| Compound | Space group | Functional | Magnetic moment [μB/atom] |
|---|---|---|---|
| Mn$_{3}$Al$_{2}$Sn | No. 65 | LDA | 1.20 |